{"compound": "C6H6GaIO2", "space_group": "P-1", "method": "DFT (LDA)", "mean electron mass [electron masses]": 2.86}
{"compound": "InSbCl6", "space_group": "C2/m", "method": "DFT (PBEsol)", "remark": "doubtful", "mean electron mass [electron masses]": 0.50}
{"compound": "Ga3In4P3As4", "space_group": "R3m", "method": "DFT (r2SCAN)", "mean electron mass [electron masses]": 0.04}
{"compound": "C6N6O3", "space_group": "P2_1", "system": "under biaxial strain of +2.25% in the (001) plane, other dimensions fixed", "method": "r2SCAN+rVV10", "mean electron mass [electron masses]": 2.65}
{"compound": "ScIn2AlN4", "space_group": "P4/mmm", "method": "AK13", "mean electron mass [electron masses]": 0.17}
{"compound": "TiAl2SrO6", "space_group": "R32", "method": "DFT (r2SCAN)", "mean electron mass [electron masses]": 1.51}
{"compound": "SnGa2MgO6", "space_group": "R3", "method": "DFT (PBEsol)", "mean electron mass [electron masses]": 0.24}
{"compound": "W2Mo2S7Te", "space_group": "P3m1", "system": "[11-20] axis strained uniaxially by -0.8%", "method": "HSE06+D3", "remark": "doubtful: two programs disagree under rev-vdW-DF2", "mean electron mass [electron masses]": 0.39}